SOGGA predicts that Mg2NiIn8 (space group P4/mmm, no. 123) has a density of states N(E) averaged over approximately E_F ± 0.4 eV of 0.421 states/eV per atom.
optPBE-vdW gives Y6Au5Sn (space group Cmmm, no. 65) a density of states N(E) averaged over approximately E_F ± 0.4 eV of 0.748 states/eV per atom.
PBEsol predicts that a neutral Rh interstitial in CsRhSe2 (space group P-3m1) (36-atom cell) (remark: doubtful) has a M_tot per cell of 0.225 μB and a maximum local spin moment of 0.073 μB.
optB86b-vdW gives Pd substituting for Zn in LiNbO3-type ZnSnO3 (space group R3c) (1 in 8) a calculated ε(lowest unoccupied) − ε(highest occupied) of 0.000 eV.
r2SCAN predicts that a neutral vacancy on the P sublattice (next to 4 Ga) in InGa3P2As2 (space group Amm2, no. 38) (simulation box of 32 atoms) (remark: doubtful) has a calculated maximum gap around the Fermi energy of 0.367 eV.
PET-OMat-S (machine-learned potential) predicts that LiFeSn2O6(001) (space group C2/c, no. 15) (film 5.5 angstroms in thickness) (remark: not the ground state) has a surface energy of 0.98 J/m².
r2SCAN gives Rb2LiCrI6(10-10) (space group P-3m1, no. 164) (film 13.6 angstroms in thickness) an electron affinity (EA) of 4.13 eV.
TM gives AuAlGeSe4 (space group C2, no. 5) a CBM effective mass of 0.16 m_e.
r2SCAN+rVV10 predicts that a neutral O vacancy (site 1 of 4) in NaAuS2O8 (space group P21/c) (48-atom cell, from the pure elements) (remark: doubtful: it includes the strain energy of another functional's geometry) has an E_form of 2.55 eV.
HSE06 predicts that Ba3Ga4Si2(110) (space group C2/m, no. 12) (film 16.2 angstroms in thickness) has a work function Φ of 3.05 eV.
HSE06 gives a Rb-on-Ba substitution (site 3 of 3) in Ba4Ta2O9 (space group P63/m, no. 176) (1-in-8 replacement) a calculated maximum gap around the Fermi energy of 4.428 eV, a calculated ε(lowest unoccupied) − ε(highest occupied) of 0.935 eV, a M_tot per cell of 1 μB and a maximum local spin moment of 0.323 μB.
SOGGA gives an Au-on-Cd substitution (site 2 of 3) in MgCd7O8 (space group P3m1, no. 156) (1-in-21 replacement) (remark: doubtful: it includes the strain energy of another functional's geometry) a substitution energy E_sub of 3.15 eV.